Ba3Y2H2O5 (#44)
functional: r²SCAN
∂Eg/∂p: 5.0 meV/GPa
calculated hydrostatic deformation potential of the gap (dE_g/dlnV): -0.33 eV
calculated volume deformation potential of the minimum direct band gap: 0.04 eV
B: 65.2 GPa

Co2ZnGa (I4/mmm)
functional: r²SCAN
remark: metallic, and in good metals electrons carry most of the heat
Pugh's ductility index (B/G): 1.64
P-wave velocity VP: 5.38 km/s
transverse acoustic velocity: 3.12 km/s
Debye-averaged speed of sound: 3.46 km/s
Debye temperature TD: 453 K
minimum lattice contribution to the thermal conductivity: 1.3 W m-1 K-1